Relaxed structures from a DFT study of these cases:
- N on O's site with added H near the interface of amorphous Al2O3 on amorphous InGaZn4O7
- N on O's site near the interface of amorphous Al2O3 on amorphous InGaZn4O7

They can include metastable forms and reference structures, such as a clean host or a free molecule. Learned potentials proposed many of the starting structures, and made any amorphous part.

A periodic cell (Al52Ga11HIn11NO154Zn44, charge +2, net moment 2 μB), relaxed in HSE06:
274
Lattice="11 0 0 0 11 0 0 0 25.5228" pbc="T T T"
Al 3.636 1.351 0.025
Zn 3.593 4.392 0.039
Zn 0.569 1.345 0.172
O 5.538 3.895 0.153
O 8.572 7.764 0.17
Al 10.701 4.593 0.329
Zn 2.269 6.962 0.333
Zn 10.53 7.91 0.409
Zn 5.104 8.643 0.364
Ga 6.657 0.499 0.495
In 7.584 5.832 0.649
O 7.009 9.729 0.573
O 3.213 8.838 0.761
Zn 8.631 2.307 1.388
O 3.009 5.614 1.42
O 6.027 7.206 1.415
O 3.982 1.866 1.684
O 10.441 1.561 1.813
O 7.782 3.989 2.042
O 6.89 1.361 2.1
O 10.875 4.485 2.112
O 0.871 7.608 2.089
In 7.75 8.454 2.11
In 5.744 3.194 2.241
Zn 4.477 6.526 2.361
Zn 1.37 5.708 2.55
O 8.681 6.599 2.559
Zn 2.37 8.892 2.582
Zn 10.681 10.904 2.768
Ga 3.072 0.964 3.02
O 9.534 9.355 2.973
O 1.68 10.689 3.022
Zn 0.339 2.8 3.143
O 4.894 4.87 3.283
Zn 10.486 7.678 3.507
In 8.943 4.822 3.62
O 3.8 7.914 3.607
O 6.965 9.579 3.649
O 4.404 0.01 3.841
Zn 6.329 0.639 3.845
O 2.185 2.434 3.79
O 5.55 2.527 4.353
O 1.957 5.461 4.434
Zn 5.266 8.976 4.408
In 3.452 3.864 4.577
Ga 8.65 9.988 4.619
O 10.213 3.412 4.672
O 10.285 0.156 4.787
Zn 5.782 5.711 4.804
O 0.948 8.406 4.85
O 9.953 6.34 5.033
Zn 1.091 10.364 5.031
Zn 2.617 7.301 5.054
O 7.59 5 5.274
O 7.667 0.397 5.383
O 6.372 7.361 5.538
Zn 4.254 0.487 5.716
In 0.378 4.841 5.718
Zn 9.398 1.507 5.947
Ga 8.148 6.849 5.903
O 8.926 8.649 5.871
O 4.634 4.637 6.047
O 2.394 0.191 6.215
In 6.446 3.216 6.157
O 5.035 9.721 6.206
In 10.794 7.984 6.561
O 1.748 3.551 6.671
O 3.239 7.687 6.843
Zn 6.603 10.754 6.907
O 5.368 1.437 7.037
Zn 1.455 1.632 6.981
O 8.183 2.465 7.143
Zn 5.289 8.048 7.134
O 0.526 6.164 7.411
Zn 2.81 9.574 7.426
O 10.671 1.42 7.629
O 0.815 9.33 7.687
O 8.661 6.838 7.753
Zn 4.632 5.08 7.926
O 6.21 4.019 8.18
Zn 2.259 6.812 8.233
Ga 1.907 3.794 8.507
O 5.565 6.719 8.502
O 6.748 9.637 8.481
Zn 4.199 1.195 8.565
Zn 9.669 2.837 8.553
Zn 0.035 10.785 8.656
Zn 6.959 2.337 8.762
Zn 7.28 5.589 8.778
O 2.519 2.095 8.913
Zn 10.206 5.716 8.921
O 3.851 10.289 8.977
O 3.062 5.089 9.071
In 8.329 8.483 9.088
O 0.352 4.002 9.427
O 8.754 4.457 9.364
O 9.472 10.098 9.713
O 5.641 1.442 9.944
O 2.411 7.647 9.923
O 8.503 2.034 10.088
Zn 5.681 10.309 10.059
Zn 5.545 7.413 10.248
O 10.429 7.105 10.269
O 1.138 10.938 10.302
O 7.486 7.104 10.429
In 2.792 9.587 10.678
Ga 8.515 0.35 10.799
In 2.131 1.663 10.981
Ga 8.388 3.681 11.1
Zn 3.365 5.085 11.067
Ga 1.061 7.235 11.063
O 4.728 8.752 11.274
Ga 5.37 2.505 11.4
O 6.564 3.949 11.411
Zn 0.35 4.366 11.377
Zn 10.745 9.938 11.409
O 7.1 10.41 11.393
O 3.661 3.19 11.507
Zn 8.966 6.959 11.716
O 3.462 0.268 11.844
O 9.561 4.935 11.861
N 4.899 6.032 11.969
O 1.681 5.74 12.068
O 1.197 8.772 12.061
O 9.712 0.38 12.186
O 0.706 2.628 12.157
O 9.404 8.643 12.657
O 8.455 2.644 12.894
Zn 6.56 5.297 12.867
Zn 4.817 8.043 13.039
Zn 7.803 9.659 13.033
O 5.594 1.655 13.144
Ga 10.168 1.927 13.103
Al 4.099 0.526 13.435
O 8.03 6.251 13.663
Zn 0.013 8.579 13.7
Zn 9.678 5.258 13.806
Al 1.964 6.034 13.986
O 3.159 7.419 13.98
Ga 7.122 2.372 14.117
Zn 1.546 2.656 14.144
Zn 4.313 3.226 14.122
O 6.397 8.375 14.134
O 0.233 6.676 14.232
O 3.187 1.645 14.34
O 2.747 4.427 14.26
O 4.25 9.948 14.344
O 0.181 1.205 14.404
O 10.575 3.729 14.408
O 6.199 4.051 14.371
O 7.226 10.713 14.605
O 1.275 9.596 14.837
Al 7.588 7.331 15.016
Al 2.875 8.882 14.983
H 4.196 6.365 15.217
Al 5.834 9.819 15.29
Al 0.378 10.969 15.553
O 7.823 1.914 15.779
O 9.075 7.77 15.89
O 9.717 10.386 15.941
Al 8.16 0.206 15.997
O 4.309 5.75 15.96
O 1.813 5.998 15.981
Al 10.761 3.756 16.128
Al 5.987 4.725 16.086
Al 0.177 6.723 16.061
O 4.612 3.332 16.218
Al 2.861 4.42 16.16
O 6.684 6.403 16.18
O 1.487 3.218 16.27
O 5.346 0.186 16.564
O 10.152 5.402 16.618
O 3.186 8.358 16.626
O 6.452 8.938 16.705
O 7.472 4.186 16.988
Al 9.731 8.957 16.994
O 0.912 0.51 17.054
Al 4.852 1.812 17.138
O 0.344 8.203 17.07
O 9.861 2.87 17.28
Al 3.457 6.516 17.488
Al 1.614 1.964 17.555
Al 7.983 2.529 17.555
Al 8.649 5.339 17.616
O 7.76 0.07 17.736
Al 6.42 7.463 17.79
O 3.296 1.536 17.939
O 3.07 4.761 17.908
Al 1.904 8.672 17.874
Al 6.113 10.276 18.007
O 6.186 2.384 18.202
O 5.024 6.52 18.399
O 7.794 6.591 18.524
O 2.385 7.21 18.663
O 9.478 9.452 18.673
O 2.251 10.057 18.848
O 1.115 2.947 18.923
O 5.931 8.813 19.048
O 8.791 1.927 19.131
Al 10.221 3.072 19.145
O 9.212 4.59 19.157
O 5.127 0.17 19.333
Al 8.961 0.165 19.268
Al 3.363 0.359 19.273
Al 2.526 4.198 19.491
Al 5.763 3.115 19.737
O 3.961 3.125 20.085
O 6.471 4.715 20.052
O 1.149 5.29 20.078
Al 5.199 5.942 20.079
O 0.73 8.436 20.134
Al 10.002 8.539 20.076
Al 8.182 5.644 20.176
O 10.686 0.267 20.255
Al 2.017 6.966 20.366
Al 1.195 10.164 20.434
O 9.294 7.044 20.457
O 3.577 5.588 20.622
Al 5.035 8.656 20.575
O 7.762 10.801 20.557
O 2.457 0.445 20.793
Al 6.128 0.369 20.911
O 10.569 3.019 20.96
O 3.308 8.341 20.979
O 5.91 2.095 21.157
O 5.864 7.172 21.173
Al 0.599 4.355 21.437
Al 10.767 1.419 21.69
O 9.543 9.211 21.658
O 5.291 9.997 21.655
Al 4.247 2.655 21.848
O 2.225 3.757 22.043
O 8.399 5.563 22.028
O 1.844 6.638 22.144
Al 9.036 7.312 22.195
Al 8.415 10.491 22.234
O 0.951 10.103 22.353
O 9.245 1.129 22.521
Al 3.303 5.344 22.513
Al 2.364 0.336 22.587
O 3.972 1.161 22.767
O 4.731 4.101 22.807
Al 2.99 8.079 22.751
O 1.084 1.628 22.948
O 6.839 0.341 22.957
O 10.808 4.818 22.963
O 7.639 7.954 22.998
O 4.226 6.839 23.149
Al 5.987 7.23 23.08
Al 8.975 4.591 23.341
O 10.449 7.504 23.267
O 7.574 3.394 23.388
Al 10.623 9.323 23.369
Al 5.07 10.569 23.384
Al 7.905 1.673 23.533
O 3.262 9.858 23.48
Al 0.827 6.362 23.651
Al 1.665 3.277 23.779
O 8.966 9.957 23.899
Al 6.06 4.229 23.991
O 2.297 5.1 24.085
O 5.763 8.878 24.081
O 6.551 5.892 24.203
O 1.944 7.88 24.208
Al 7.709 8.893 24.554
O 3.035 2.743 24.758
Al 2.128 9.579 24.999
O 5.062 0.413 25.072
O 0.41 3.175 25.097
O 9.091 4.751 25.118
O 0.308 9.55 25.075
O 8.014 1.478 25.254
O 0.361 6.16 25.416
O 2.192 0.325 25.505

A periodic cell (Al52Ga11In11O155Zn44), relaxed in r2SCAN:
273
Lattice="11 0 0 0 11 0 0 0 25.5228" pbc="T T T"
Zn 3.502 4.351 0.03
Zn 0.544 1.325 0.136
O 5.425 3.757 0.12
O 8.566 7.747 0.207
Al 10.654 4.548 0.317
Zn 2.225 6.942 0.349
Zn 5.067 8.633 0.407
Ga 6.631 0.476 0.508
Zn 10.501 7.847 0.505
O 7.022 9.715 0.591
In 7.564 5.817 0.684
O 3.171 8.825 0.775
Zn 8.597 2.288 1.4
O 2.957 5.576 1.405
O 5.973 7.207 1.441
O 3.906 1.794 1.63
O 10.403 1.512 1.748
O 7.713 3.958 1.999
O 6.855 1.337 2.106
O 10.81 4.413 2.099
O 0.834 7.55 2.116
In 5.667 3.16 2.213
In 7.697 8.429 2.166
Zn 4.419 6.505 2.367
Zn 1.31 5.628 2.547
O 8.61 6.547 2.557
Zn 2.331 8.835 2.61
Zn 10.605 10.844 2.679
O 1.618 10.635 2.937
Ga 3.023 0.902 2.982
O 9.5 9.294 3
Zn 0.294 2.709 3.137
O 4.83 4.842 3.248
In 8.903 4.754 3.595
Zn 10.479 7.647 3.56
O 3.754 7.885 3.631
O 6.915 9.596 3.698
Zn 6.284 0.634 3.844
O 2.123 2.347 3.767
O 4.347 10.936 3.844
O 5.463 2.495 4.303
O 1.889 5.386 4.41
Zn 5.193 8.997 4.436
In 3.402 3.784 4.604
O 10.24 0.169 4.717
O 10.134 3.297 4.654
Zn 5.748 5.719 4.72
Ga 8.622 10.012 4.656
O 0.951 8.405 4.899
Zn 1.019 10.39 4.93
O 9.913 6.326 5.006
Zn 2.562 7.161 5.037
O 7.535 4.97 5.244
O 7.643 0.479 5.35
O 6.364 7.378 5.454
Zn 4.175 0.546 5.687
In 0.306 4.755 5.725
Zn 9.439 1.578 5.882
Ga 8.14 6.824 5.861
O 8.908 8.681 5.935
O 4.644 4.66 5.994
In 6.458 3.213 6.107
O 2.337 0.098 6.169
O 4.891 9.703 6.343
O 1.769 3.468 6.602
In 10.796 7.938 6.62
O 3.258 7.476 6.822
O 5.311 1.488 6.894
Zn 6.56 10.895 6.879
Zn 5.262 7.937 7.049
Zn 2.842 9.404 7.045
Zn 1.542 1.553 7.099
O 8.278 2.561 7.14
O 0.532 6.074 7.433
O 10.724 1.208 7.611
O 8.667 6.768 7.689
Zn 4.531 5.225 7.816
O 1.058 9.027 7.899
O 5.913 3.846 8.214
Zn 4.54 2.336 8.443
Ga 1.833 3.873 8.424
O 5.595 6.707 8.447
Zn 2.151 6.967 8.357
Zn 9.837 2.683 8.549
O 7.104 10.132 8.494
Zn 0.175 10.605 8.706
O 2.662 2.224 8.848
Zn 7.258 2.574 8.837
Zn 10.091 5.631 8.835
Zn 7.195 5.693 8.896
In 8.405 8.59 8.851
O 3.012 5.109 9.031
O 0.251 3.891 9.367
O 8.554 4.419 9.362
O 4.546 9.267 9.783
O 9.635 10.009 9.823
O 5.736 1.595 9.853
Zn 5.849 10.617 9.964
O 1.408 10.968 10.148
O 8.717 2.015 10.164
O 10.476 7.029 10.151
O 7.495 7.301 10.222
O 2.583 7.391 10.199
Zn 5.513 7.673 10.193
Ga 8.595 0.271 10.767
In 2.787 9.554 10.78
In 2.238 1.71 10.905
Zn 3.216 5.335 10.996
Ga 1.008 7.124 11.122
Ga 8.398 3.67 11.156
Zn 0.225 4.263 11.347
Ga 5.436 2.509 11.395
O 6.597 3.947 11.449
Zn 8.937 6.982 11.5
O 7.059 10.617 11.472
O 3.734 3.288 11.554
Zn 10.496 9.605 11.732
O 3.634 0.363 11.76
O 5.552 6.528 11.767
O 9.478 5.02 11.865
O 1.175 8.76 11.966
O 0.712 2.54 12.126
O 1.444 5.576 12.091
O 9.695 0.267 12.272
O 4.377 5.948 12.476
O 9.13 8.527 12.556
Zn 6.792 5.442 12.763
Ga 10.152 1.857 12.976
O 8.508 2.737 12.966
Zn 7.697 9.634 13.023
O 5.611 1.786 13.177
Al 4.211 0.649 13.389
Zn 4.382 4.035 13.381
Zn 9.7 5.491 13.829
O 8.018 6.271 13.902
Zn 1.27 8.463 13.925
O 2.576 7.114 14.044
Al 1.529 5.663 14.072
Zn 1.61 2.621 14.206
Ga 7.088 2.551 14.151
O 6.162 4.215 14.321
O 2.784 4.313 14.306
O 0.073 6.93 14.322
O 4.231 10.148 14.28
O 0.134 4.342 14.352
Zn 4.356 7.168 14.367
O 6 8.082 14.387
O 3.017 1.289 14.507
O 1.18 10.223 14.457
O 10.842 1.711 14.608
O 7.117 10.38 14.697
Al 7.459 7.365 15.152
Al 5.57 9.654 15.324
Al 0.13 0.238 15.412
Al 2.705 10.649 15.359
O 7.752 1.829 15.759
Al 7.939 0.099 16.039
Al 5.907 4.747 16.09
O 1.458 5.639 16.131
O 4.279 5.798 16.079
Al 0.124 6.838 16.09
O 8.752 8.079 16.076
O 9.664 10.622 16.11
Al 0.097 4.172 16.164
Al 3.049 4.318 16.164
O 1.651 3.158 16.274
O 4.686 3.324 16.264
O 6.806 6.345 16.441
O 3.059 9.28 16.409
O 5.356 0.212 16.586
O 1.352 0.474 16.624
O 9.945 5.639 16.592
O 5.993 8.822 16.846
O 7.44 4.132 16.887
O 0.359 8.361 16.971
Al 9.724 9.099 17.018
O 10.066 3.086 17.12
Al 4.95 1.834 17.171
Al 8.15 2.61 17.407
Al 1.724 1.934 17.503
Al 8.44 5.454 17.518
Al 3.624 6.255 17.707
Al 1.984 8.868 17.683
O 7.671 10.809 17.782
O 3.378 1.526 17.986
O 3.119 4.61 18.018
Al 6.427 7.475 17.954
Al 5.987 10.196 18.043
O 6.301 2.315 18.257
O 2.506 7.354 18.465
O 5.096 6.479 18.61
O 7.781 6.604 18.721
O 9.566 9.421 18.741
O 8.993 1.794 18.82
O 1.161 2.81 18.935
O 2.086 10.159 18.87
Al 10.284 3.091 18.996
O 9.107 4.498 19.034
Al 8.926 0.081 19.222
O 6.064 8.802 19.223
Al 3.321 0.358 19.33
O 5.07 0.094 19.392
Al 2.548 4.079 19.612
Al 5.821 3.025 19.766
O 1.157 5.312 19.95
O 6.506 4.607 20.141
Al 10.041 8.41 20.086
O 4.003 3.015 20.163
Al 8.241 5.554 20.182
Al 5.263 5.836 20.244
O 0.768 8.398 20.182
O 10.675 0.261 20.323
Al 2.026 7.003 20.259
O 9.511 6.845 20.523
Al 1.15 10.157 20.482
O 3.583 5.525 20.625
Al 5.071 8.573 20.644
O 7.788 10.854 20.572
Al 6.123 0.275 20.913
O 2.473 0.37 20.883
O 10.502 3.089 20.864
O 3.33 8.277 20.947
O 5.97 2.005 21.205
O 5.878 7.103 21.292
Al 0.501 4.47 21.351
Al 10.72 1.501 21.64
O 9.454 9.111 21.612
O 5.311 9.925 21.708
Al 4.349 2.55 21.892
O 2.104 3.808 21.936
O 8.308 5.542 22.044
O 1.805 6.616 22.087
Al 9.021 7.279 22.207
Al 8.456 10.487 22.227
O 0.932 10.034 22.434
O 9.232 1.161 22.526
Al 3.242 5.309 22.486
Al 2.33 0.3 22.665
Al 2.955 8.031 22.73
O 3.976 1.109 22.837
O 4.691 4.056 22.8
O 1.049 1.637 22.884
O 10.737 4.826 22.924
O 6.855 0.267 23.005
O 7.638 7.878 23.084
O 4.181 6.789 23.166
Al 5.964 7.184 23.165
Al 8.916 4.568 23.341
O 10.422 7.479 23.298
O 7.516 3.362 23.393
Al 5.073 10.491 23.419
Al 7.875 1.646 23.546
Al 10.63 9.27 23.458
O 3.27 9.775 23.473
Al 0.795 6.337 23.643
Al 1.589 3.268 23.699
O 8.991 9.934 23.892
Al 6.003 4.178 24.016
O 2.23 5.062 24.038
O 5.747 8.825 24.13
O 1.913 7.829 24.201
O 6.481 5.835 24.277
Al 7.724 8.876 24.585
O 2.961 2.73 24.697
O 0.346 3.146 25.037
Al 2.109 9.526 24.99
O 5.037 0.348 25.089
O 9.05 4.732 25.106
O 0.294 9.48 25.162
O 2.154 0.313 25.306
O 7.993 1.455 25.264
O 0.336 6.113 25.421
Al 3.608 1.338 25.469
